Computed values

formula; symmetry; case; method; remark; result
monoclinic ordered Nb₁.₅Ta₁.₅HfC₄; P2/m; -; GGA-PBEsol; -; "density 11.77 g/cm³; mean distance to the nearest neighbour 2.229 Å; lattice constant a 5.487 Å; lattice constant b 3.168 Å; lattice constant c 10.51 Å; β of the conventional cell 100.1 °"
Fe4Co3Ni; Pmmm; -; DFT-LDA; -; "density of states within about 0.2 eV of the Fermi level 1.000 states/eV per atom; spin polarisation near the Fermi level -73.59 %; largest spin moment on one atom 2.605 μB"
PtPd2Al; P4/mmm; -; DFT-LDA; -; computed band gap 0.00 eV
NaNbWO6; P-421m; +1% biaxial strain in the (001) plane; GLLB-SC; doubtful; electron effective mass 2.45 m_e